Fe$_{2}$CoMn(110) surface (No. 123), film thickness 5.9 Å | PET-OMat-S (machine-learned potential) | surface energy σ: 2.5 J/m^2